Calculated properties

CoMo2S4(100) slab (space group #12), t_film = 5.6 Å; RPBE; DOS near EF (about ±0.2 eV): 0.914 states/eV per atom
AuCu3-type Ga3Lu(111) slab, t_film = 9.6 Å; r2SCAN (remark: doubtful); DOS near EF (about ±0.2 eV): 0.382 states/eV per atom
rutile tungsten(IV) oxide(100) slab, t_film = 10.0 Å; revPBE; DOS near EF (about ±0.2 eV): 0.345 states/eV per atom
Te (tellurium), thin film exposing the (100) face, ~11 Å thick; WC (remark: doubtful); DOS near EF (about ±0.2 eV): 0.505 states/eV per atom
Au, (111) film, about 13 Å thick, with Al for the outermost Au; PBEsol (remark: doubtful); DOS near EF (about ±0.2 eV): 0.247 states/eV per atom
WTaN2 (space group #156); PBE; DOS near EF (about ±0.2 eV): 0.776 states/eV per atom; mean Fermi velocity ⟨vF⟩: 2.661 10⁵ m/s
RuMo(11-20) slab (space group #187), t_film = 5.5 Å; PBE; DOS near EF (about ±0.2 eV): 1.141 states/eV per atom
LuAl3 (space group P63/mmc), (10-10) surface, 10.5 Å film; PBEsol; DOS near EF (about ±0.2 eV): 0.422 states/eV per atom
MoP2 (molybdenum diphosphide) (space group #12), (100) facet, t_film = 7.4 Å; LDA; DOS near EF (about ±0.2 eV): 0.436 states/eV per atom
NiCoGeSi(010) slab (space group #26), t_film = 5.8 Å; r2SCAN; DOS near EF (about ±0.2 eV): 0.405 states/eV per atom
Co2Mn(0001) slab (space group #164), t_film = 5.9 Å; LDA (remark: doubtful); DOS near EF (about ±0.2 eV): 1.553 states/eV per atom
orthorhombic Ni3Sb; PBE; DOS near EF (about ±0.2 eV): 0.775 states/eV per atom
AgAu5, thin film exposing the (110) face, film thickness ~8 Å, {210}-oriented with respect to the parent cubic axes, Ni in place of the outermost Au; r2SCAN (remark: doubtful); DOS near EF (about ±0.2 eV): 0.509 states/eV per atom; DOS spin polarization near EF: -40.09 %
6R-TaSe2 (space group R3m), sheet, 2 layers; PBE; DOS near EF (about ±0.2 eV): 0.684 states/eV per atom
Ni2FeMn(110) slab (space group #47), t_film = 6.3 Å; optB88-vdW; DOS near EF (about ±0.2 eV): 0.899 states/eV per atom; DOS spin polarization near EF: -64.32 %; maximum local spin moment: 3.876 μB
LaLiSb2 (space group #129); PBEsol (remark: doubtful); DOS near EF (about ±0.2 eV): 0.239 states/eV per atom
Ni2GeSi(100) slab (space group #31), t_film = 6.8 Å; PBE; DOS near EF (about ±0.2 eV): 0.449 states/eV per atom
Nd2SbO2 (space group I4/mmm); PBE; DOS near EF (about ±0.2 eV): 1.864 states/eV per atom; DOS spin polarization near EF: 91.25 %; maximum local spin moment: 2.898 μB
Fe2VSe4 (space group C2/m), sheet, 1 layer; LDA; DOS near EF (about ±0.2 eV): 0.875 states/eV per atom; DOS spin polarization near EF: -18.15 %; maximum local spin moment: 2.140 μB
NiMg (space group Pm-3m), (110) surface, 6.4 Å film; PBE; DOS near EF (about ±0.2 eV): 0.515 states/eV per atom
Bi2CoSe4 (space group #166); rev-vdW-DF2; DOS near EF (about ±0.2 eV): 0.354 states/eV per atom; DOS spin polarization near EF: 76.59 %; maximum local spin moment: 0.869 μB
NiCo2Si6(100) slab (space group #71), t_film = 3.8 Å; PBE; DOS near EF (about ±0.2 eV): 0.543 states/eV per atom
layered MoLiO2 (space group #166); LDA (VWN); DOS near EF (about ±0.2 eV): 0.241 states/eV per atom; mean Fermi velocity ⟨vF⟩: 6.640 10⁵ m/s
bct indium metal(001) slab, t_film = 9.1 Å; PBE (remark: doubtful); DOS near EF (about ±0.2 eV): 0.580 states/eV per atom